monoclinic zirconia, N_O-N_O complex, charge +2, spin 1, on the O site with 3 Zr at a mean 2.09 Å and the O site with 3 Zr at a mean 2.09 Å, about C1 symmetry, nucleus: Zr with 6 O at 2.07 to 2.26 Å and 1 N at 2.28 Å, 2.28 Å from the atom with the most spin by r²SCAN on HSE06 geometries (remark: the ground state is unsure) => quadrupolar coupling constant of ⁹¹Zr 26.1 MHz, spin-up minus spin-down electron count in the atom's Voronoi cell 0.038 electrons